DFT results

Within DD-RSH-CAM, BeMgS2 (space group I-42d) is found to have a computed DD-RSH-CAM Eg(min. direct) − Eg(fundamental) of 0.00 eV.
ZnCdCa3As2S2 (space group R3m) was studied in DD-RSH-CAM with spin-orbit coupling, where its computed DD-RSH-CAM Eg(min. direct) − Eg(fundamental) equals 0.23 eV.
SnS (space group P213) was studied in DD-RSH-CAM with spin-orbit coupling, where its computed DD-RSH-CAM Eg(min. direct) − Eg(fundamental) equals 0.06 eV.
Within DD-RSH-CAM with spin-orbit coupling, Ba3NF3 (space group P21/m) is found to have a computed DD-RSH-CAM Eg(min. direct) − Eg(fundamental) of 0.32 eV.
In3YSe6 (space group R3) was studied in DD-RSH-CAM with spin-orbit coupling, where its computed DD-RSH-CAM Eg(min. direct) − Eg(fundamental) equals 0.09 eV.
Zn3Cs2S4 (space group Ibam) was studied in DD-RSH-CAM with spin-orbit coupling, where its computed DD-RSH-CAM Eg(min. direct) − Eg(fundamental) equals 0.00 eV.
AlLaSi2S6 (space group R3) was studied in DD-RSH-CAM with spin-orbit coupling, where its computed DD-RSH-CAM Eg(min. direct) − Eg(fundamental) equals 0.00 eV.
AlLiTe2 (space group I-42d) was studied in DD-RSH-CAM with spin-orbit coupling, where its computed DD-RSH-CAM Eg(min. direct) − Eg(fundamental) equals 0.00 eV.
LuBaHO2 (space group P3221) was studied in DD-RSH-CAM with spin-orbit coupling, where its computed DD-RSH-CAM Eg(min. direct) − Eg(fundamental) equals 0.16 eV.
Ba4O(O2)3 (space group I4/mmm) was studied in DD-RSH-CAM with spin-orbit coupling, where its computed DD-RSH-CAM Eg(min. direct) − Eg(fundamental) equals 0.00 eV.
Within DD-RSH-CAM with spin-orbit coupling, Cd2Li8As2Se3 (space group R-3m) is found to have a computed DD-RSH-CAM Eg(min. direct) − Eg(fundamental) of 0.00 eV.
Within DD-RSH-CAM with spin-orbit coupling, LiCaYMgS4 (space group P2/m) is found to have a computed DD-RSH-CAM Eg(min. direct) − Eg(fundamental) of 0.00 eV.
Within DD-RSH-CAM with spin-orbit coupling, W3TeS5 (space group Cm) is found to have a computed DD-RSH-CAM Eg(min. direct) − Eg(fundamental) of 0.23 eV.
Within DD-RSH-CAM with spin-orbit coupling, wurtzite MgTe (space group P63mc) is found to have a computed DD-RSH-CAM Eg(min. direct) − Eg(fundamental) of 0.00 eV.
CaC2-III (space group C2/m) was studied in DD-RSH-CAM, where its computed DD-RSH-CAM Eg(min. direct) − Eg(fundamental) equals 0.83 eV.
Within DD-RSH-CAM with spin-orbit coupling, AlCuSi2As4 (space group I-4) is found to have a computed DD-RSH-CAM Eg(min. direct) − Eg(fundamental) of 0.00 eV.